Compound & System & Functional & Remark & Result \\
\hline
Y–O scission reaction between HF and a water-solvated yttrium silicate cluster (Y(OH)$_2$(H$_2$O)-OSi(OH)$_3$) & 3 further explicit waters, etchant at 1 mol/L, a path on which the metal first binds the new group & ωB97M-V/C-PCM//B3LYP-D4 & this method missed its lab check; includes the metal's uptake of water; the metal may hold too few waters; forms with a further bridge, which can be much lower, were left out & ΔG‡(TS1) vs. separated reactants (Y–F formation, 25 °C) -99.7 kJ mol⁻¹; G$_{rel}$ of the intermediate after coordination of a new non-water ligand to the metal and before bond cleavage (25 °C, reference: separated reactants) -139.7 kJ mol⁻¹; G$_{rel}$(TS2) at 25 °C (Y–O bond rupture, isolated reactants = 0) -99.7 kJ mol⁻¹ \\
aqueous cleavage of the Si-Sb bond of SiF3-SbH2 (a cluster model of antimony-doped silicon) by F⁻ & 3 further explicit waters, etchant at 1 mol/L, associative path & PBE0-D3(BJ)/SMD//B3LYP-D4 & this method missed its lab check; no saddle was found, so a constrained structure stands in for it & ΔG‡(TS1) vs. separated reactants (Si–F formation, 25 °C) 36.0 kJ mol⁻¹ \\
oxidative attack of Cl$_2$ on the In–P bond of the In(OH)$_2$(H$_2$O)–PH$_2$ cluster model of InP in water & 3 further explicit waters, etchant at 1 mol/L, multistep oxidation & r2SCAN-D4/SMD//B3LYP-D4 & this method missed its lab check; no saddle was found, so a constrained structure stands in for it; includes the metal's uptake of water; the metal may hold too few waters & ΔG(TS1) relative to the separated reactants, P-Cl bond forming and Cl-Cl bond breaking, 25 °C 1.6 kJ mol⁻¹ \\
reaction of the F⁻ anion with SiH$_2$(GeH$_3$)–OH (model compound for SiGe) that cleaves the Si–O linkage in water & 3 further explicit waters, etchant at 1 mol/L, associative path & LC-ωPBE-D3(BJ)/SMD//B3LYP-D4 & this method missed its lab check; no saddle was found, so a constrained structure stands in for it & ΔG‡(TS1) vs. separated reactants (Si–F formation, 25 °C) 51.3 kJ mol⁻¹; G(TS2) − G(separated reactants) for Si–O bond breaking with H transfer at 25 °C 87.2 kJ mol⁻¹ \\
aqueous-phase scission of the silicon–nitrogen bond in SiF$_3$-NHCH$_3$ (a molecular model for SiCN) by H$_3$PO$_4$ & 3 further explicit waters, etchant at 1 mol/L, associative path & PBE0-D3(BJ)/SMD//B3LYP-D4 & this method missed its lab check; no saddle was found, so a constrained structure stands in for it & ΔG‡(TS1) vs. separated reactants (Si–O formation, 25 °C) 28.9 kJ mol⁻¹ \\
Si-O bond-breaking step in wet etching of SiGe (modeled by the SiH$_2$(GeH$_3$)-OH cluster) by liquid water & 3 further explicit waters, in pure water, associative path & ωB97M-V/C-PCM//B3LYP-D4 & this method missed its lab check; in ωB97M-V/SMD it lies below a neighboring minimum, so is no barrier from that side & Gibbs free energy of the first transition state (Si-O bond formation and 2 H transfers) relative to the separated reactants at 25 °C 97.3 kJ mol⁻¹; Gibbs energy change from the separated reactants to transition state 2 (Si–O bond scission accompanied by 2 hydrogen transfers) at 25 °C 96.5 kJ mol⁻¹ \\
oxidative attack of H$_2$O$_2$ on the Ga–Sb bond of the Ga(OH)$_2$(H$_2$O)–SbH$_2$ cluster model of GaSb in water & 3 further explicit waters, etchant at 1 mol/L, multistep oxidation & LC-ωPBE-D3(BJ)/SMD//B3LYP-D4 & this method missed its lab check; includes the metal's uptake of water; the metal may hold too few waters & Gibbs energy of the first transition state relative to the separated reactants (Ga-O forms, Ga-O breaks and 3 H transfers, 25 °C) 44.6 kJ/mol \\
the aqueous cleavage of the Ge-O bond of Ge(OH)F2-OSiH3 (a cluster model of SiGe's oxide) by HF2⁻ & 3 further explicit waters, etchant at 1 mol/L, associative path & LC-ωPBE-D3(BJ)/SMD//B3LYP-D4 & this method missed its lab check; in ωB97M-V/SMD it lies below a neighboring minimum, so is no barrier from that side & G(TS1) − G(separated reactants) for Ge–F bond formation with H transfer at 25 °C 23.8 kJ mol⁻¹; ΔG‡ for H transfer via TS3 measured from the separated reactants at 25 °C -35.0 kJ mol⁻¹ \\
Ge–Ge bond breaking in GeH(GeH$_3$)$_2$–GeH$_3$ by F⁻ accompanied by NH$_4$⁺ in aqueous medium, a molecular model of germanium & 3 further explicit waters, etchant at 1 mol/L, its parts already together, direct path with no adduct & ωB97M-V/C-PCM//B3LYP-D4 & this method missed its lab check; no saddle was found, so a constrained structure stands in for it; in ωB97M-V/SMD it lies below a neighboring minimum, so is no barrier from that side & G(TS1) − G(separated reactants) for Ge-F formation and Ge-Ge cleavage at 25 °C 151.0 kJ mol⁻¹ \\
the aqueous cleavage of the Si-O bond of Si(OH)F2-OH by HF with H3O⁺ & 3 further explicit waters, etchant at 1 mol/L, its parts already together, associative path & ωB97M-V/SMD//B3LYP-D4 & this method missed its lab check & G(TS1) − G(separated reactants) for Si–F bond formation with H transfer at 25 °C 44.8 kJ mol⁻¹; Gibbs free energy of the first intermediate (adduct) relative to the separated reactants at 25 °C 19.3 kJ mol⁻¹; ΔG of the second intermediate vs. separated reactants (adduct, 25 °C) 5.8 kJ mol⁻¹ \\
rupture by HF in an aqueous medium of the silicon-silicon bond in the SiF$_3$-Si(SiH$_3$)$_2$GeH$_3$ cluster used to model SiGe & 3 further explicit waters, etchant at 1 mol/L, associative path & ωB97M-V/SMD//B3LYP-D4 & this method missed its lab check; in ωB97M-V/SMD it lies below a neighboring minimum, so is no barrier from that side & G(TS1) − G(separated reactants) for Si–F bond formation with H transfer at 25 °C 26.2 kJ mol⁻¹ \\
aqueous cleavage of the Si-O bond of Si(CH3)(OH)2-OSiH3 (a cluster model of a low-k organosilicate) by water (helped by acetic acid) & 3 further explicit waters, etchant at 1 mol/L, associative path & ωB97M-V/SMD//B3LYP-D4 & this method missed its lab check; in ωB97M-V/SMD it lies below a neighboring minimum, so is no barrier from that side & ΔG‡(TS1) vs. separated reactants (Si–O formation, 25 °C) 66.4 kJ mol⁻¹ \\
Si(OH)$_2$F-CH$_2$SiH$_3$ Si-C bond oxidation by aqueous H$_2$O$_2$, cluster model of SiC or SiCO & 3 further explicit waters, etchant at 1 mol/L, multistep oxidation & ωB97M-V/C-PCM//B3LYP-D4 & this method missed its lab check; in ωB97M-V/SMD it lies below a neighboring minimum, so is no barrier from that side & G(TS1) − G(separated reactants) for Si–O bond formation with H transfer at 25 °C 59.2 kJ mol⁻¹ \\
aqueous-phase scission of the hafnium–oxygen bond in HfF$_3$-OHf(OH)$_3$ (a molecular model for HfO$_2$) by H$_3$PO$_4$ & 3 further explicit waters, etchant at 1 mol/L, a path on which the metal first binds the new group & LC-ωPBE-D3(BJ)/SMD//B3LYP-D4 & this method missed its lab check; in ωB97M-V/SMD it lies below a neighboring minimum, so is no barrier from that side; includes the metal's uptake of water; the metal may hold too few waters; forms with a further bridge, which can be much lower, were left out & ΔG‡(TS1) vs. separated reactants (Hf–O formation, 25 °C) -109.4 kJ mol⁻¹ \\
cleavage of the Ge–O bond in Ge(OH)$_3$-OH by H$_2$O$_2$ in aqueous solution without breaking the O-O bond of H$_2$O$_2$ & 3 further explicit waters, etchant at 1 mol/L, associative path & r2SCAN-D4/SMD//B3LYP-D4 & this method missed its lab check; in ωB97M-V/SMD it lies below a neighboring minimum, so is no barrier from that side & G(TS1) − G(separated reactants) for Ge–O bond formation with H transfer at 25 °C 31.0 kJ mol⁻¹ \\
Ge–Si bond oxidation in Ge(SiH$_3$)F$_2$-SiH$_3$ (SiGe model cluster) by aqueous HO$_2$⁻ & 3 further explicit waters, etchant at 1 mol/L, multistep oxidation & r2SCAN-D4/SMD//B3LYP-D4 & this method missed its lab check; no saddle was found, so a constrained structure stands in for it & ΔG‡(TS1) vs. separated reactants (Ge–O formation, 25 °C) 13.7 kJ mol⁻¹; Gibbs free energy change from the isolated reactants to transition state 3 (germanium–silicon bond scission) at 25 °C -11.8 kJ mol⁻¹ \\